Simulation summary

[r²SCAN] rhombohedral Hf4N3Se2 (R-3m): density = 11.03 g/cm³, energy above competing phases = 118 meV/atom, cohesive energy = 6.66 eV/atom, states at Fermi level = 0.25 per eV per atom
[r²SCAN] monoclinic cadmium orthovanadate (Cd3V2O8) (P21/c): density = 5.03 g/cm³, energy above competing phases = 22 meV/atom, cohesive energy = 4.72 eV/atom
[r²SCAN] rhombohedral In3AsSe (R3m): density = 6.58 g/cm³, energy above competing phases = 90 meV/atom, cohesive energy = 2.86 eV/atom, states at Fermi level = 0.35 per eV per atom
[r²SCAN] orthorhombic Ni4B3 (Pnma): density = 7.72 g/cm³, energy above competing phases = -19 meV/atom, cohesive energy = 5.59 eV/atom, states at Fermi level = 0.39 per eV per atom; vs experiment: density = 7.55 g/cm³ (o-Ni4B3, orthorhombic)
[r²SCAN] cubic Li2CuSi (F-43m): density = 3.58 g/cm³, cohesive energy = 3.21 eV/atom, states at Fermi level = 0.25 per eV per atom
[r²SCAN+rVV10] orthorhombic AgInTeSe (Pna21): density = 5.86 g/cm³, energy above competing phases = 13 meV/atom, cohesive energy = 3.15 eV/atom
[r²SCAN] Nb4C3O2 (C2/m): density = 6.77 g/cm³, energy above competing phases = 65 meV/atom, cohesive energy = 7.32 eV/atom, states at Fermi level = 0.29 per eV per atom
[r²SCAN+U+rVV10] tetragonal KCoO2 (P4/nmm): density = 3.84 g/cm³, energy above competing phases = -27 meV/atom; vs experiment: density = 3.65 g/cm³ (tetragonal, powder, directly measured, not X-ray density)
[r²SCAN] Be4BN2 (P-3m1): density = 2.56 g/cm³, energy above competing phases = 221 meV/atom, cohesive energy = 5.10 eV/atom, states at Fermi level = 0.07 per eV per atom
[r²SCAN] tetragonal CsTaW2N6 (I41/a): density = 5.90 g/cm³, energy above competing phases = 41 meV/atom, cohesive energy = 6.03 eV/atom
[r²SCAN] triclinic Cs4Hf3O7(O2) (P-1): density = 6.09 g/cm³, energy above competing phases = 25 meV/atom, cohesive energy = 5.69 eV/atom
[PBEsol] hexagonal Ti2B2C (P63/mmc): density = 4.77 g/cm³, energy above competing phases = 6 meV/atom, states at Fermi level = 0.10 per eV per atom
[r²SCAN] tetragonal AgAuGa2Te4 (I-4): density = 6.53 g/cm³, energy above competing phases = 16 meV/atom, cohesive energy = 2.93 eV/atom
[r²SCAN+rVV10] Ba5AgBi3 (P63/mcm): density = 6.53 g/cm³, energy above competing phases = 4 meV/atom, cohesive energy = 3.46 eV/atom
[r²SCAN+rVV10] monoclinic RbTiO(NO3)3 (P21): density = 2.71 g/cm³, energy above competing phases = 6 meV/atom, cohesive energy = 4.40 eV/atom
[r²SCAN] trigonal CuScS2 (P3m1): density = 3.96 g/cm³, energy above competing phases = -30 meV/atom, cohesive energy = 4.95 eV/atom